When Rb2TcI4Cl2 (C2/m) is calculated with r2SCAN+rVV10, the mean Bader charge on rubidium atoms is 0.85 e, the mean Bader charge on technetium atoms is 1.28 e, the mean Bader charge on iodine atoms is -0.44 e and the mean Bader charge on chlorine atoms is -0.60 e.